DFT results

formula; symmetry; system; functional; remark; result
Ag₂Mo₃Te₃O₁₆; C2; holes; HSE06+SOC; The holes are so heavy that they may hop rather than move in bands, which the calculation assumes; "maximum power factor per unit relaxation time (PF/τ) at 300 K 3.9 ×10¹⁰ W/(m K² s); maximum power factor per unit relaxation time (PF/τ) at 600 K 4.2 ×10¹⁰ W/(m K² s); maximum power factor per unit relaxation time (PF/τ) at 900 K 3.7 ×10¹⁰ W/(m K² s)"
ordered Hg₀.₅Zn₀.₅Te; Pna2₁; -; r2SCAN+rVV10; -; "avg. on-site spring constant k of Hg 64 N/m; avg. on-site spring constant k of Zn 84 N/m; avg. on-site spring constant k of Te 114 N/m"